Simulation summary

PBEsol run on Ag2AlInLa (No. 107), 1/1 SL finished: near-Fermi-level density of states (DOS, window half-width ≈ 0.4 eV) = 0.618 states/eV per atom
TPSS run on FePt2V (No. 123) (remark: doubtful: the run may have ended in a false, metastable or unconverged electronic or spin state) finished: total magnetic moment per atom = 0.19 μB/atom
MVS run on Ca2MoWO8 (P2/c), 2 + 2 superlattice finished: hole conductivity effective mass (directional harmonic mean) = 2.196 m_e
PBEsol run on ordered HfTe0.5Se0.5 (No. 26) finished: near-Fermi-level density of states (DOS, window half-width ≈ 0.4 eV) = 0.352 states/eV per atom
optB86b-vdW run on Cr3Cu (Pm-3n) finished: theoretical band-gap energy = 0.00 eV
r2SCAN+D3(BJ) run on AgTi2Zr2 (No. 67), 2/2 SL (remark: doubtful: the cells may differ in a second way, such as a distortion that only some of them made, so their differences needn't come from the stated change) finished: near-Fermi-level density of states (DOS, window half-width ≈ 0.4 eV) = 0.984 states/eV per atom
r²SCAN run on WC-type CTa finished: D_calc = 13.88 g/cm^3, ⟨dNN⟩ = 2.270 angstrom, lattice parameter a = 3.050 angstrom, cell length c = 2.865 angstrom, average distance from Ta to its 6 nearest neighbors = 2.270 angstrom [measured: CTa (NaCl type, Fm-3m): density 14.53 g/cm³ (theoretical (from lattice))]
MACE-MPA-0 (machine-learned potential) run on anti-ThCr2Si2-type BiGd2O2 finished: volume = 21.2 Å³/atom